orthorhombic (Pca2_1) Hf0.5Zr0.5O2(001) ferroelectric capacitor with Ti-terminated TiN(111) electrodes at zero bias, 8 cation planes thick, ordered alloy, rock-salt TiN strained to fit the film, abrupt single-domain model, polarization counted from cubic fluorite, with 1/2 H added for each outermost cation at its top interface, polarized toward the top interface, at the interface that the polarization points toward / r²SCAN+rVV10 (remark: not checked against measurements) / areal density of contacts from the film's H to the electrode's Ti 7.6 per nm² / shortest length of contacts from the film's H to the electrode's Ti 1.77 Å / mean length of contacts from the film's H to the electrode's Ti 1.96 Å / areal density of contacts from the film's O to the electrode's Ti 11.4 per nm² / shortest length of contacts from the film's O to the electrode's Ti 2.01 Å / mean length of contacts from the film's O to the electrode's Ti 2.13 Å